First-principles data

Crystal; Space group; Method; ΔHf [eV atom⁻¹]
Cr5SiB2; I4/mcm, no. 140; DFT (r2SCAN); -0.3